First-principles data

CrF3(01-12), fivefold site, reaction Cr(Me2amd)* + 2 F* → Cr vacancy + CrF2(Me2amd)(g) (Me2amd = N,N'-dimethylacetamidinate) at a top Cr atom (originally bonded to 5 F), 1.27 nm² supercell
functional: RPBE//r2SCAN+rVV10
remark: not checked against measurements; includes a rearrangement of the surface
desorption energy of the etch product: 3.38 eV

the aqueous cleavage of the Si-H bond of SiH(GeH3)2-H (a cluster model of SiGe) by HF with H3O⁺, 3 further explicit waters, etchant at 1 mol/L, its parts already together, direct path with no adduct
functional: ωB97M-V/C-PCM//B3LYP-D4
remark: this method missed its lab check
Gibbs energy barrier at 25 °C (largest rise from the reactants or any minimum reached first): 114.0 kJ/mol
log10 of the Eyring rate per bond in s⁻¹ (25 °C, 1 mol/L of preassociated etchant): -7.2

α-Al2O3, Al self-interstitial, total spin moment of 0 μB in the -1 charge state and 1 μB in the -2 charge state, with a metastable structure in the -1 charge state
functional: DFT-HSE06
remark: a lower electronic state was found; from an extrapolated curve; such values missed their lab check
relaxation energy (charge -2, from the geometry of charge -1): 2.52 eV
Huang Rhys factor (charge -2, from the geometry of charge -1): 45

Si0.5Ge0.5(100)-(2×1):H (one H per dimer atom), etch step (*Ge)(*Si)(*SiH)Ge(OH) + H2O(g) → (*Ge)(*Si)Ge(OH)2 + *SiH2 (H2O breaking the Ge-Si dimer bond), at the reacting Ge, whose initial neighbours O, Si, Si and Ge sit at 1.81, 2.40, 2.48 and 2.45 Å, with cleavage of the 2.48 Å bond, lateral cell area 1.22 nm²
functional: HSE06-D3(BJ)//r2SCAN+rVV10 with a ωB97M-V cluster correction
remark: not checked against measurements; one random arrangement of the alloy
adsorption energy before reaction (negative if bound): -0.46 eV
reaction energy (from the separated reactants to the product): -0.41 eV

a-InGaZnO (In:Ga:Zn = 1:1:4), O atom (bonded to 1 Ga and 2 Zn at 1.84 to 2.01 Å), defect-free, melt-quenched sample 5
functional: r2SCAN with semicore states
remark: such values missed their lab check; a learned potential made the glass
quadrupole coupling C_Q of ¹⁷O: 5.27 MHz

(001)-oriented monoclinic HfO2 on amorphous SiO2, O vacancy (charge +2; 1.9 Å into the amorphous SiO2 from the interface; nearest its centre are O at 2.3 Å, O at 2.6 Å and Si at 2.6 Å) in a stack
functional: PBEsol on HSE06 geometries
remark: atoms' shifts narrowly missed their lab check; one small model of the interface; includes a wider rearrangement of the stack
initial-state O 1s binding-energy shift caused by the defect (one atom 2.3 Å from the defect's centre): 0.23 eV
initial-state O 1s binding-energy shift caused by the defect (one atom 2.6 Å from the defect's centre): 1.16 eV
initial-state Si 2p binding-energy shift caused by the defect (one atom 2.6 Å from the defect's centre, the lower in value of 2 sorts there): 0.67 eV
initial-state Si 2p binding-energy shift caused by the defect (one atom 2.6 Å from the defect's centre, the higher in value of 2 sorts there): 1.32 eV
initial-state O 1s binding-energy shift caused by the defect (one atom 2.7 Å from the defect's centre, the lower in value of 2 sorts there): 0.40 eV
initial-state O 1s binding-energy shift caused by the defect (one atom 2.7 Å from the defect's centre, the higher in value of 2 sorts there): 0.93 eV

α-cristobalite SiO2(101) with 4.9 F per nm², surface Si atom (bonded to F and 3 O, and to N of the adsorbate; 1.2 Å below the adsorbate-free surface's top heavy atom) beside reacted Zr(NMe2)4 (split into C6H18FN3Zr (with F from the slab, on O and Si) and C2H6N (on Si)), coverage 0.61 per nm²
functional: PBEsol ΔSCF on r2SCAN+rVV10 geometries
remark: its lab check passed, but had no case like this; other products may be lower
core-level Si 2p3/2 binding energy (from the vacuum level of the adsorbate-free surface, calibrated to one measured line): 109.16 eV
core-level Si 2p3/2 binding-energy shift (relative to the substrate's own line): -0.35 eV

dissociation of adsorbed CH3NCH into adsorbed CH3NC and H on Ni(111)
functional: harmonic transition-state theory on r2SCAN+rVV10//rev-vdW-DF2
remark: the same calculation in rev-vdW-DF2 missed its lab check on barriers
log10 of the forward rate constant in s⁻¹ (200 °C): 7.0
log10 of the forward rate constant in s⁻¹ (300 °C): 8.2
log10 of the forward rate constant in s⁻¹ (400 °C): 9.1
log10 of the backward rate constant in s⁻¹ (300 °C, per site at unit coverages): 5.1

surface reaction Ir(acac)(CO)2* → Ir(CH3C(O)CC(CH3)O)(CO)2* + H* on the Ir(111) surface carrying 11.2 preadsorbed Al per square nanometre, 1.61 nm² cell, acac: acetylacetonate
functional: optB88-vdW//rev-vdW-DF2
remark: the same calculation in rev-vdW-DF2 missed its lab check on clean surfaces' barriers; the barrier may be far too high, as the path may not begin at the reactant's lowest pose; the surface itself rearranges; the search may have missed a lower arrangement of the layer; the barrier may be too low, as DFT didn't follow the whole path; it binds differently on the clean surface
energy of the transition state less that on the clean surface, both relative to the gas: -1.01 eV

B substituted at the Ta position in non-crystalline TaB2, site average
functional: RPBE on r2SCAN geometries
remark: not checked against measurements; a learned potential made the glass; some hops differ from the host atom's; only 2 sites gave a value; sites were chosen for an easy hop of the host's atom
activation energy of the vacancy hop relative to Ta's own (barrier difference less binding): -1.94 eV

amorphous gallium zinc oxide with an atomic Ga:Zn ratio of 1:1, Zn atom (bonded to 4 O at 1.90 to 2.04 Å) (the lower in coupling of 2 such), defect-free, melt-quenched sample 8
functional: r2SCAN with semicore states
remark: such values missed their lab check; a learned potential made the glass
quadrupole coupling C_Q of ⁶⁷Zn: -22.9 MHz

a-InGaZnO (In:Ga:Zn = 4:2:3), O atom (neighbours Ga at 1.88 Å (which has 4 O), Ga at 1.91 Å (4 O), In at 2.19 Å (4 O); 2.44 Å from the defect) at an O vacancy holding one H (charge 0; as H on metal; the missing O was bonded to 3 In; nearest metals In at 2.1 Å, In at 2.2 Å, In at 2.3 Å, Ga at 3.0 Å and Zn at 3.4 Å)
functional: DFT-r2SCAN
remark: a learned potential made the glass; it may ionize in a larger cell; this form is never the stable one in HSE06
net s spin on the atom (in its PAW sphere): 0.011 electrons
net p spin on the atom (in its PAW sphere): 0.047 electrons

bixbyite In2O3 (space group Ia-3), Zn on In's site, C2-symmetric In site, neutral, 1 unpaired electron, 1e20 defects/cm³
functional: HSE06 (partly with r2SCAN force constants) + T-matrix and Boltzmann transport
remark: the same calculation in r2SCAN missed its lab check; leaves out scattering by the defect's spin or reorientation; the change in the bonds probably reaches beyond the atoms calculated
lattice thermal conductivity at 300 K (with only the defect's mass change): 12.5 W/(m K)
lattice thermal conductivity at 300 K (with only the defect's force-constant change): 10.2 W/(m K)

wurtzite GaN (space group P63mc), Fe on Ga's site next to Mg on Ga's site, charge -1, spin 5/2, about Cs symmetry, nucleus: Ga with 4 N at 1.94 to 1.95 Å, 3.18 Å from the atom with the most spin
functional: DD-PBE0 on HSE06 geometries
remark: the isotropic part lacks core polarization
isotropic ⁶⁹Ga hyperfine coupling a: 7.24 MHz
axial ⁶⁹Ga hyperfine coupling b (A∥ = a + 2b): 0.95 MHz

aqueous oxidation of the Si(OH)2-Si back bond at an edge site of an H-capped Si10 cluster modelling silicon (100), by H2O2 with HF, 3 additional explicit water molecules, 1 M preassociated etchant, stepwise oxidation
functional: B3LYP-D4/C-PCM
remark: this method missed its lab check
Gibbs energy rise at 25 °C (between the two points that set ωB97M-V's barrier): 77.0 kJ/mol

AlH2(N(CH3)2)* on Al-terminated NiAl(100)
functional: detailed balance with unit sticking on optB88-vdW//rev-vdW-DF2
remark: the same calculation in rev-vdW-DF2 missed its lab check on binding energies
log10 of the desorption rate constant in s⁻¹ (200 °C): -13.0
log10 of the desorption rate constant in s⁻¹ (300 °C): -7.4
log10 of the desorption rate constant in s⁻¹ (400 °C): -3.6

bare W(110) slab, one impact of a neutral 50 eV Ar atom, 0° incidence along the surface normal, b = 1.57 Å and b = 1.69 Å for two top-layer W atoms, Ts = 0 K, when the projectile feels the largest force
functional: r2SCAN+rVV10 on r2SCAN geometries
remark: not checked against measurements; one trajectory, not a mean
potential energy (relative to the slab at rest and the projectile far away): 33.12 eV

ZrO2:Al (Pca2₁, 12.5% cation-site substitution, 3.12% of O sites vacant for charge balance), Zr28Al4O62 SQS supercell, one configuration, matched to the polar phase's (111) plane at 0% biaxial strain, own lowest-energy orientation
functional: DFT-PBEsol
remark: not checked against measurements; the best-oriented polar phase is strongly distorted
shortest edge of the pseudocubic cell: 4.994 Å
middle edge of the pseudocubic cell: 5.070 Å
longest edge of the pseudocubic cell: 5.232 Å

As vacancy with added O near the interface of Al2O3 on cation-terminated In0.5Ga0.5As(001), 2.0 Å beneath interface 1 in In0.5Ga0.5As, upper cation-terminated (001) In0.5Ga0.5As–Al2O3 interface
functional: DFT-HSE06
remark: one site in one model; shallow levels aren't counted; includes a wider rearrangement of the stack
stable charge across the gap of In0.5Ga0.5As: 1 e

AlN (space group P63mc), cleavage through a sheet of C on N sites in the (10-10) plane, wurtzite structure, 1.62 C per nm² or 1 per 4 primitive cells of the plane, neutral cell, cut between atomic planes 1.79 Å apart, with Al and N outermost on both sides
functional: DFT-r2SCAN
rigid separation energy (rigidly separated, far apart): 5.807 J/m²

C (space group Fd-3m), B on C's site next to Sn on C's site, charge 0, spin 1/2, about C3v symmetry, nucleus: C with 1 B at 1.54 Å, 3 C at 1.54 to 1.55 Å and 1 Sn at 2.56 Å, 1.54 Å from the atom with the most spin, mean of 3 alike
functional: DD-PBE0 on HSE06 geometries
isotropic ¹³C hyperfine coupling a: -6.42 MHz
axial ¹³C hyperfine coupling b (A∥ = a + 2b): 4.16 MHz
net spin on the atom (in its Voronoi cell): 0.030 electrons

molybdenum-doped Ga2O3 in the α (R-3c) phase (Mo on 6.25% of Ga sites, 2.6×10²¹ Mo atoms per cm³), neutral dopants in a periodic supercell, undoped r2SCAN lattice parameters, without SOC
functional: HSE06 on r2SCAN geometries
remark: not checked against measurements; one dopant per cell can't show mixed charge states
number of free carriers per dopant in the host's bands: 0.00

Si4O5N2 layer on the (001) surface of silicon, Si atom (bonded to 3 Si at 2.37 to 2.45 Å; 3.2 Å from the defect's centre; 0.8 Å into the Si from the interface) at an O vacancy with added F (charge -1; 2.1 Å into the amorphous Si4O5N2 from the interface) in a stack
functional: DFT-HSE06
remark: one small model of the interface
intrinsic-atomic-orbital (IAO) charge of Si (ground state): -0.32 e

formation of PtH(CH3)(PF3)3 from Pt(PF3)3 and CH4 by gas-phase oxidative addition
functional: transition-state theory with Eckart tunneling on PBE0-D3(BJ)//ωB97X-D3(BJ)
remark: the same calculation in ωB97M-V missed its lab check on rates; may be far slower at low pressure
log10 of the rate constant in cm³ molecule⁻¹ s⁻¹ (100 °C, high-pressure limit): -30.6
log10 of the rate constant in cm³ molecule⁻¹ s⁻¹ (200 °C, high-pressure limit): -26.8
log10 of the rate constant in cm³ molecule⁻¹ s⁻¹ (300 °C, high-pressure limit): -24.4
log10 of the rate constant in cm³ molecule⁻¹ s⁻¹ (400 °C, high-pressure limit): -22.6